At the AM05 level, VZn3 (P6_3/mmc) (remark: doubtful) shows a degree of spin polarisation around E_F of 28.69 %.